DFT results

| formula | space group | case | functional | remark | ionization potential [eV] |
|---|---|---|---|---|---|
| cubic Na₂S | - | (110) surface plane, 11.6 Å thin film | HSE06@PBE | - | 5.28 |
| ordered Sb₂Te₀.₅S₂.₅ | - | nanosheet | PBEsol+D3(BJ) | doubtful | 5.02 |
| ordered Mg₀.₅Zn₀.₅O | #26 | (010) surface plane, 11.2 Å thin film | HSE06@PBE | - | 6.65 |
| orthorhombic Ag₂Se | - | (100) surface plane, 6.7 Å thin film | revPBE | - | 5.12 |
| 1T-HfSe₂ | #164 | nanosheet, N = 2 layers | LDA | - | 5.55 |
| Ga4Te3S | - | sheet | HSE06@PBE | doubtful | 5.90 |
| In2AlAs3 | I-4m2 | (100) surface, 10.5 Å film | optB88-vdW | - | 5.02 |
| Pb4SnSe5 | I4/mmm | (100) surface, 8.8 Å film | r²SCAN | - | 4.68 |
| Cs2ClBr | R-3m | (10-10) surface, 5.9 Å film | PBE | - | 5.36 |
| LaCuOS | P4/nmm | (100) surface, 8.0 Å film | PBEsol+U+D3 | - | 4.28 |
| Cr₂AsPS₈ | - | nanosheet | PBEsol | - | 5.68 |
| Mo₃Se₄S₂ | - | nanosheet | PBEsol | - | 5.53 |
| Cs₅Sr₂BiSb₂ | #107 | (100) surface plane, 12.0 Å thin film | HSE06 | - | 2.29 |
| tetragonal GeO₂ | - | (001) surface plane, 5.8 Å thin film | PBEsol | - | 8.20 |
| AgI | Fm-3m | (110) surface, 12.7 Å film | LDA | - | 5.13 |
| LiGaAsI | #160 | (112̄0) surface plane, 10.4 Å thin film | HSE06@PBE | - | 5.48 |